Within one-shot HSE06 on r2SCAN+rVV10 orbitals and geometries, a (010) slab in vacuum with 10 cation layers cleaved from bulk θ-Al<sub>2</sub>O<sub>3</sub> (space group C2/m) (reference cell for hkl: 11.8 × 2.9 × 5.6 Å, adsorbate loading per face: 3 H<sub>2</sub>O per 64 Å²) (remark: not checked against measurements; sensitive to the arrangement of H; the k-mesh can miss a band edge) is found to have an electron affinity (EA) based on the bulk conduction band edge, averaged over the top and bottom surfaces of 1.67 eV. an isolated slab with 6 metal-atom layers built from bulk P42/nmc HfO<sub>2</sub> in the (110) orientation (reference cell for hkl: 3.6 × 3.6 × 5.2 Å, adsorbate loading per face: 1 NH<sub>3</sub> per 26 Å²) was studied in HSE06 on r2SCAN+rVV10 geometries (remark: not checked against measurements; it may have no barrier to the lower form; sensitive to the arrangement of H; only metastable; the k-mesh can miss a band edge), where its electron affinity (EA) based on the bulk conduction band edge, averaged over the top and bottom surfaces equals 1.21 eV. a Pca2_1 ZrO<sub>2</sub> (111) slab in vacuum (5 cation layers) (polar axis: c, surface substitution: O by NH, 2 per face, cell area: 46 Å²) was studied in one-shot HSE06 on r2SCAN+rVV10 orbitals and geometries (remark: not checked against measurements; sensitive to the arrangement of H; the k-mesh can miss a band edge), where its electron affinity E<sub>vac</sub> − E<sub>C</sub> (bulk E<sub>C</sub>, surface with negative bound polarization charge) equals 1.83 eV. a free-standing fluorite-type CeO<sub>2</sub> (Fm-3m) nanosheet with (111) faces and 5 cation layers (1 × 3 O removed and 1 × 2 N added per 51 Å² of each surface) was studied in one-shot HSE06 on r2SCAN+rVV10 orbitals and geometries (remark: not checked against measurements; one-shot gaps come out too wide in this compound; the k-mesh can miss a band edge), where its electron affinity (EA) based on the bulk conduction band edge, averaged over the top and bottom surfaces equals 1.81 eV. Within r2SCAN+rVV10, a Pca2_1 Hf<sub>0.5</sub>Zr<sub>0.5</sub>O<sub>2</sub> (001) slab in vacuum (3 cation layers) (polarization along c, alternating Hf and Zr planes, 1×2 supercell, 1 O²⁻ moved from the negative to the positive surface per 53 Å² cell) (remark: not checked against measurements; it may have no barrier to the lower form; only metastable; the k-mesh can miss a band edge) is found to have an electron affinity χ of the positively poled surface, referenced to the bulk conduction band minimum of 3.93 eV and an electron affinity E<sub>vac</sub> − E<sub>C</sub> (bulk E<sub>C</sub>, surface with negative bound polarization charge) of 3.17 eV. Within one-shot HSE06 on r2SCAN+rVV10 orbitals and geometries, a freestanding (110)-oriented film of TiO<sub>2</sub> in the α-PbO<sub>2</sub> structure (Pbcn, 4 cation layers thick) (reference cell for hkl: 4.5 × 5.5 × 4.9 Å, adsorbate loading per face: 2 HF per 35 Å²) (remark: not checked against measurements; sensitive to the arrangement of H; one-shot gaps come out too wide in this compound; the k-mesh can miss a band edge) is found to have an electron affinity (EA) based on the bulk conduction band edge, averaged over the top and bottom surfaces of 4.17 eV. Within one-shot HSE06 on r2SCAN+rVV10 orbitals and geometries, a substrate-free GeO<sub>2</sub> film (tetragonal rutile, P42/mnm) with (100) orientation and 6 layers of cations (5 adsorbed H<sub>2</sub>O per face in a 2×2 cell (51 Å²)) (remark: not checked against measurements; some molecules are loosely bound and turn easily; sensitive to the arrangement of H; the k-mesh can miss a band edge) is found to have an electron affinity (EA) based on the bulk conduction band edge, averaged over the top and bottom surfaces of 3.77 eV.